Crystal & Space group & System & Functional & Remark & Result \\
\hline
bare W(110) versus hydroxylated monoclinic ZrO2(-111), with 4.5 bridging OH per nm² & - & initial uptake of tetrakis(dimethylamido)hafnium after the inhibitor bis(dimethylamino)dimethylsilane (100 Pa; a full layer wherever it stays), precursor at 10 Pa & transition-state theory on optB88-vdW//r²SCAN+rVV10 (no better than guessing on published processes) & r2SCAN+rVV10 missed its lab check on sticking probabilities; first steps on ideal surfaces, not a film's selectivity; this approach missed its lab check on selectivity; uptake on W(110) may be too high; uptake on ZrO2 may be too low & lg of the substrate-to-substrate uptake rate ratio, W(110) divided by ZrO2, T = 150 °C 32.3; lg of the substrate-to-substrate uptake rate ratio, W(110) divided by ZrO2, T = 250 °C 26.4 \\
Hf(NEtMe)4 adsorbed on Si(110), with one H on each top Si atom & - & coverage 0.60 per nm², intact & r²SCAN+rVV10 & - & sum of the net atomic Bader charges over the adsorbate 0.00 e; E_vac(after adsorption) − E_vac(before adsorption) -0.10 eV \\
a-Si3N4 slab terminated by NH2 (4.3 nm⁻²) and NH (4.3 nm⁻²) & - & reaction NH2* + Si(nBu)(OH)3 → C4H11O3Si* + NH3 (Si(nBu)(OH)3 = butyltrihydroxysilane), 1.16 nm² cell, gas at 10 Pa & transition-state theory on ωB97M-V//r²SCAN+rVV10 & r2SCAN+rVV10 missed its lab check on sticking probabilities; its edge-sharing tetrahedra may be unusually reactive; one patch of a glass that a learned potential made; the slab has a lower form; with estimated vibrations & log10 of the net rate per site in s⁻¹ at 150 °C, ignoring competing reactions -1.4; log10 of the net rate per site in s⁻¹ at 250 °C, ignoring competing reactions -1.7; log10 of the net rate per site in s⁻¹ at 350 °C, ignoring competing reactions -2.0; log10 of the net rate per site in s⁻¹ at 450 °C, ignoring competing reactions -2.3 \\
hexagonal Hf & P6_3/mmc & Cu at a substitutional site & optB86b-vdW on r²SCAN geometries & not checked against measurements & heat of solution of Cu from bulk copper 0.50 eV \\
gaseous GeMe(CF3) & - & name: methyl(trifluoromethyl)germanium & ωB97M-V//ωB97X-D3(BJ) & - & Ge 4p character of the excess-electron orbital in the relaxed anion 92 %; excess-electron orbital RMS radius (optimised anion) 1.9 Å \\
an isolated pair of neutral Ne and Kr atoms & - & lowest electronic state found, classical scattering by the repulsive part of the potential, by centre-of-mass energy & scalar-relativistic LDA & the same calculation in r2SCAN missed its lab check on noble gases' repulsion below 80 eV & transport cross section at 100 eV 3.01 Å²; transport cross section at 300 eV 1.73 Å²; transport cross section at 1000 eV 0.847 Å²; transport cross section at 3000 eV 0.381 Å² \\
the gas-phase reaction Hf(NMe2)3(OiPr) → Hf(NMe2)3 + OiPr & - & - & a collision-limit estimate on PBE0-D3(BJ) & not checked against measurements & maximum possible log10 k∞ at 200 °C, k∞ in s⁻¹ -35.1; maximum possible log10 k∞ at 300 °C, k∞ in s⁻¹ -25.6; maximum possible log10 k∞ at 400 °C, k∞ in s⁻¹ -18.9 \\
amorphous HfO2 with 6.7 OH per nm² & - & tetrakis(dimethylamido)hafnium adsorbed on a full inhibitor layer of (diethylamino)trimethylsilane (bound by SiMe3(NEt2) + H* → SiC3H9* + C4H11N; 2.5 per nm²), 1.19 nm² cell & transition-state theory on HSE06-D3(BJ)//r²SCAN+rVV10 & not checked against measurements; one patch of a glass that a learned potential made; with estimated vibrations & Arrhenius activation energy Ea,des for desorption of the intact molecule, T = 250 °C 0.89 eV; common logarithm of k_des in s⁻¹ for the molecularly adsorbed species leaving intact at 150 °C 8.4; common logarithm of k_des in s⁻¹ for the molecularly adsorbed species leaving intact at 250 °C 10.5; common logarithm of k_des in s⁻¹ for the molecularly adsorbed species leaving intact at 350 °C 11.8 \\
bare W(110) & - & MoCl5 adsorbed on a full inhibitor layer of 3-hexyne (bound by hexyne → C6H9* + ½ H2; 3.4 per nm²), 1.48 nm² cell & optB88-vdW//r²SCAN+rVV10 & not checked against measurements; the adsorbed precursor is ionized, so this holds only at about one per cell & ΔE_ads for the molecularly adsorbed state (negative = stable) -1.47 eV \\
the reaction MoOCl4* → MoOCl3* + Cl* on Mo(111) & - & - & optB88-vdW//rev-vdW-DF2 & the same calculation in rev-vdW-DF2 missed its lab check; it probably has a faster way to split; no saddle, as the path falls straight to the products; a reactant or product has no intact minimum; further bonds break past the saddle & peak energy of the proposed reaction pathway with respect to the gaseous reactant -6.57 eV \\
surface reaction CH3N(CH3)CH2C_ads → CH3N(CH3)CHC_ads + H_ads on NiAl(110), Al/Ni termination & - & - & harmonic transition-state theory on RPBE//rev-vdW-DF2 & - & log₁₀ of the forward rate constant kf (s⁻¹) at 200 °C 4.2; log₁₀ of the forward rate constant kf (s⁻¹) at 300 °C 5.8; log₁₀ of the forward rate constant kf (s⁻¹) at 400 °C 6.9; log10 kb (s⁻¹ per site, unit coverages) at 300 °C 6.2 \\
inward transport of oxygen atoms at the (110)-oriented niobium surface & - & 1.6 O atoms/nm², from its most stable site on the surface to that up to 2.15 Å deep & BEEF-vdW on rescaled rev-vdW-DF2 geometries & - & effective barrier for the overall process, ZPE not included 1.83 eV \\
aqueous [MoO2(C6H5O2)(OH)(H2O)] complex & - & distorted octahedral, singlet, ligand bound by 1 phenolic O and 1 phenolic OH, protonated at coordinated phenolic O; ligand, in any protonation state: catecholate & B3LYP-D4/C-PCM with no outer waters & - & largest harmonic wavenumber 3819 cm⁻¹ \\
amorphous InGaZnO4 of low density (5.53 g/cm³) & - & Ga atom (neighbours O at 1.83, 1.83 and 1.86 Å; H at 1.67 Å; nearest metal In at 3.02 Å; 1.67 Å from the defect) at an O vacancy holding one H (charge +1; as H on metal; the missing O was bonded to 2 In, 1 Ga and 1 Zn; nearest metals Ga at 1.7 Å, Zn at 2.0 Å, In at 2.6 Å, In at 2.9 Å and Ga at 3.2 Å) & HSE06 ΔSCF on r²SCAN geometries & not checked against measurements; a learned potential made the glass; without the cell's charged background, about 0.2 eV higher per unit of positive charge & Ga 2p chemical shift in binding energy, referenced to the average of all Ga sites in the defect-free film 0.66 eV \\
N on O's site in a stack of amorphous SiO2 between TiN(001) electrodes with 1.7 more O per nm² & - & 1.9 Å from the electrode's outer plane at interface 1, at a site bonded to 2 Si + 1 Ti, 8.6×10¹³ per cm² & r2SCAN meta-GGA & one site in one model; not checked against measurements & ΔEf at the gate-electrode Fermi level, N2 and O2 molecules as references 2.90 eV \\
methylated amorphous SiO2 as a model for SiOCH, with 2.8 Si–CH3 nm⁻² and 1.4 OH nm⁻² & - & reaction O-H* + HfCl4 → O-HfCl3* + HCl at a full inhibitor layer of acetic acid (bound by AcOH + OH* → C2H3O2* + H2O; 0.7 per nm²), 1.45 nm² cell & r²SCAN+rVV10 & one patch of a glass that a learned potential made; the slab may have a lower form & q_Bader of the reacting O atom at the transition state -1.48 e; q_Bader of the reacting H atom at the transition state 0.45 e; q_Bader of the reacting Hf atom at the transition state 2.48 e; q_Bader of the reacting Cl atom at the transition state -0.48 e \\
4H-SiC & P6_3mc & defect pair of P at the Si position and a native C interstitial, 4H polytype, charge 0, Cs symmetry, local vibrational mode: the 2nd highest of 4, shared by the defect's C and P & PBEsol at r²SCAN's lattice & may lie within the host's longitudinal optical band & harmonic frequency ω 971 cm⁻¹ \\
Al3Sc & Pm-3m & free-standing 1.02 nm thick (100) film, 5 atomic layers, both faces Al-terminated, 300 K, current along [010] & r2SCAN meta-GGA & not checked against measurements & conductance per unit width in the ballistic limit 7.04 G₀/nm; Sharvin conductance per unit area 0.534 ×10¹⁵ S/m²; per-area ballistic conductance ratio (G/A)/(G/A)_bulk 0.920; CRTA conductivity divided by the bulk value at identical τ 0.841 \\
reaction Ni(CH2CHCH2)2(g) + SiH3N(CH3)2(g) → NiSi(s) + 2 CH3CHCH2(g) + HN(CH3)2(g) & - & - & RPBE//rev-vdW-DF2 & this method missed its lab check, putting depositions too far uphill & reaction energy (electronic) -2.56 eV; reaction free energy at 200 °C with each gas at 1 bar -3.10 eV; reaction free energy at 300 °C with each gas at 1 bar -3.25 eV; reaction free energy at 400 °C with each gas at 1 bar -3.40 eV \\
gaseous MoF3Cl & - & name: chlorotrifluoromolybdenum & r²SCAN-D4//ωB97X-D3(BJ) & not checked against measurements & IP_vert 9.30 eV; ionization energy (adiabatic) 9.03 eV; vertical electron affinity EA_v 0.88 eV; AEA 2.24 eV; anion vertical detachment energy 3.56 eV \\
(La, Sc) co-substituted perovskite SrTiO3 (4 La on Sr sites and 4 Sc on Ti sites per 8 formula units) & - & one quasi-random cell, stress-free, space group P1, pseudocubic axes a ≤ b ≤ c & PBEsol on r²SCAN+rVV10 geometries & this method missed its lab check & optical dielectric constant along the a axis 5.37; ε^∞_bb 5.39; high-frequency dielectric constant along c 5.47 \\
ScO + OH dissociation channel of the isolated ScO(OH) molecule & - & - & ωB97M-V//ωB97X-D3(BJ) & not checked against measurements & bond strength (BDE, 0 K) 4.79 eV \\
an isolated pair of neutral Na and Ga atoms & - & lowest electronic state found, head-on collision, by centre-of-mass energy & scalar-relativistic MP2 & not checked against measurements & r_min(E = 1000 eV) 0.4383 Å; r_min(E = 3000 eV) 0.2887 Å \\
InP(001)-(2×2), H-covered & - & reaction InCH3(g) + H* → InH(CH3)* (insertion in a surface bond) at a surface P atom, one H on each dimer, 1.39 nm² cell & rev-vdW-DF2//r²SCAN+rVV10 & not checked against measurements & E_ads of the unreacted molecule (negative = bound) -0.72 eV; reaction energy relative to the separated reactants -0.99 eV \\